First-principles data

Task: estimate the r²SCAN result for orthorhombic Ti3Ta (Imm2, #44).
Answer: ΔE_f 0.07 eV/atom